| crystal | symmetry | system | theory | remark | lowest zone-centre optic mode frequency (negative when imaginary) [cm⁻¹] |
|---|---|---|---|---|---|
| O | #136 | at 4.5 GPa | r²SCAN+D3(BJ) | doubtful: two programs disagree under rVV10 | 37.43 |